{"compound": "Zn2HgMgTeSe3", "space_group": "Cc, No. 9", "method": "HSE06", "density [g cm⁻³]": 5.572, "nearest-neighbor distance averaged over all atoms [Å]": 2.531, "a [Å]": 11.89, "b-axis length [Å]": 8.499, "lattice constant c [Å]": 8.494, "interaxial angle β in the conventional cell [°]": 90.32}
{"compound": "lutetium tantalate (LuTaO4)", "space_group": "Cmc2_1, No. 36", "method": "r2SCAN", "ΔEf [eV/atom]": -3.4}
{"compound": "Ag8In3", "space_group": "C2/m", "method": "r2SCAN", "a [Å]": 9.397, "b-axis length [Å]": 4.122, "lattice constant c [Å]": 10.91, "density [g cm⁻³]": 9.850, "nearest-neighbor distance averaged over all atoms [Å]": 2.930, "interaxial angle β in the conventional cell [°]": 105.7}
{"compound": "CrMoV2N4", "space_group": "P-6m2, No. 187", "method": "MACE-MPA-0 (machine-learned potential)", "bulk modulus B [GPa]": 281}
{"compound": "Ru2Co4PtGeSi4", "space_group": "I4mm", "method": "MACE-MPA-0 (machine-learned potential)", "atomic volume [Å³ per atom]": 12}
{"compound": "AuNi2", "space_group": "P-3m1, No. 164", "system": "on the lattice of Rh2Au", "method": "AM05", "remark": "doubtful", "magnetic moment [Bohr magnetons per atom]": 0.5}
{"compound": "TlCdCrBr6", "space_group": "P312", "method": "CAM-B3LYP", "calculated VBM–CBM gap [eV]": 5.2}
{"compound": "VTiTa2O8", "space_group": "Cmmm, No. 65", "method": "r2SCAN-L", "D(E) averaged from about 0.4 eV below to about 0.4 eV above EF [states/eV per atom]": 0.400, "spin polarization P close to the Fermi level [%]": 72.12, "highest spin magnetic moment among all atomic sites [μB]": 2.214}
{"compound": "Be3MgS3Se", "space_group": "Pmm2, No. 25", "system": "on the lattice of CdBe3S3Se", "method": "HSE06", "calculated VBM–CBM gap [eV]": 3.7}
{"compound": "rhombohedral S", "space_group": "R-3", "system": "+2.25% biaxial strain in the (0001) plane, other dimensions held", "method": "DSH", "calculated VBM–CBM gap [eV]": 4.4, "measured": "unstrained S (Fddd): band gap = 2.6 eV (300 K)"}
{"compound": "Ta4Ti4TeSe3", "space_group": "I4mm, No. 107", "system": "on the lattice of Hf4Ta4TeSe3", "method": "BEEF-vdW", "D(E) averaged from about 0.4 eV below to about 0.4 eV above EF [states/eV per atom]": 0.765}
{"compound": "RhRu", "space_group": "P-3m1, No. 164", "method": "r2SCAN", "a [Å]": 2.708, "lattice constant c [Å]": 17.23, "density [g cm⁻³]": 12.38, "nearest-neighbor distance averaged over all atoms [Å]": 2.644, "shortest Ru nearest-neighbour distance [Å]": 2.622, "d_max from Ru to its first coordination shell [Å]": 2.708}
{"compound": "PtCaSi3", "space_group": "Cmmm, No. 65", "method": "TM", "ΔEf [eV/atom]": -0.6}
{"compound": "Ag3Ni4", "space_group": "I4/mmm, No. 139", "method": "EAM (force field)", "bulk modulus B [GPa]": 113}
{"compound": "TaHfVS6", "space_group": "R-3, No. 148", "system": "R-3 order with 0% unlike pairs", "method": "rev-vdW-DF2", "D(E) averaged from about 0.4 eV below to about 0.4 eV above EF [states/eV per atom]": 0.479, "spin polarization P close to the Fermi level [%]": 40.10, "highest spin magnetic moment among all atomic sites [μB]": 1.289, "energy relative to the ordered R3 structure [meV/atom]": 9.956}
{"compound": "PdTa", "space_group": "P4/nmm, No. 129", "method": "MS-PBEl", "atomic volume [Å³ per atom]": 16}
{"compound": "C26H12Se8", "space_group": "P-1, No. 2", "method": "HSE06+D3(BJ)", "remark": "doubtful", "directional harmonic mean hole mass ⟨1/mh*⟩⁻¹ [m_e]": 2.442}
{"compound": "rock-salt GaAs", "space_group": "Fm-3m", "method": "r2SCAN", "bulk modulus B [GPa]": 82, "measured": "GaAs (F-43m): bulk modulus = 74.9 GPa (300 K)"}
{"compound": "Zn3Mg2S2Te3", "space_group": "R3m, No. 160", "method": "evGW@r2SCAN", "calculated VBM–CBM gap [eV]": 2.2}
{"compound": "KNaZn3O4", "space_group": "Cm", "method": "r2SCAN", "electron band mass [m_e]": 0.29}
{"compound": "Pb4H8N2S2", "space_group": "C2/c", "method": "HSE06", "calculated min. direct gap [eV]": 2.612}
{"compound": "PbBa2Te3", "space_group": "P-3m1, No. 164", "method": "r2SCAN0", "calculated VBM–CBM gap [eV]": 3.1}
{"compound": "PtRh2Sc3", "space_group": "P4/mmm, No. 123", "system": "-3% biaxial strain in the (001) plane, other dimensions held", "method": "r2SCAN", "remark": "doubtful: the k-mesh, or the interpolation on it, may be too coarse", "D(E) averaged from about 0.2 eV below to about 0.2 eV above EF [states/eV per atom]": 0.375, "total energy per atom referenced to zero strain [meV/atom]": 35.12, "average of the two in-plane principal stresses (tension taken as positive) [GPa]": -11.81}
{"compound": "BiMnKCl6", "space_group": "P312, No. 149", "system": "spins alternating (10-11) planes", "method": "r2SCAN", "magnetic moment [Bohr magnetons per atom]": 0.0}
{"compound": "ZrHfSeS5", "space_group": "Pm, No. 6", "method": "LDA", "remark": "doubtful: it includes the strain energy of another functional's geometry", "ΔEf [eV/atom]": -1.4}
{"compound": "InGa2TeSe2", "space_group": "P3m1", "system": "+2% biaxial strain in the (0001) plane", "method": "r2SCAN+D3(BJ)", "atomic volume [Å³ per atom]": 29}
{"compound": "Mn3Ta5", "space_group": "P4/mmm, No. 123", "system": "+1.5% uniaxial strain along [001]", "method": "PBEsol", "atomic volume [Å³ per atom]": 15}
{"compound": "CoAgRb2Cl6", "space_group": "P-3m1, No. 164", "method": "PET-OMat-S (machine-learned potential)", "ΔEf [eV/atom]": -1.3}
{"compound": "Hg3ZnSTe3", "space_group": "R3m", "method": "PBEsol", "frequency of the lowest Γ-point optical mode (negative values denote imaginary frequencies) [1/cm]": 17.27, "reflectance at 589 nm [%]": 36.57, "index of refraction at 589 nm": 3.368, "extinction coefficient κ (λ = 589 nm)": 1.469, "index of refraction at 193 nm": 1.428, "extinction coefficient κ (λ = 193 nm)": 2.127}
{"compound": "scandium arsenide (ScAs)", "space_group": "P6_3/mmc, No. 194", "system": "on the lattice of ScSb", "method": "WC", "D(E) averaged from about 0.2 eV below to about 0.2 eV above EF [states/eV per atom]": 0.192, "Fermi velocity averaged over the Fermi surface [10⁵ m/s]": 3.868}
{"compound": "Ag3Hf", "space_group": "P4/nmm, No. 129", "method": "r2SCAN", "density [g cm⁻³]": 11.23, "nearest-neighbor distance averaged over all atoms [Å]": 2.919, "a [Å]": 3.037, "lattice constant c [Å]": 16.09, "avg. NN distance at the Hf site (12 neighbors) [Å]": 3.036}
{"compound": "selenium disulfide (SeS2)", "space_group": "Pa-3, No. 205", "method": "PBEsol+D3(BJ)", "atomic volume [Å³ per atom]": 19}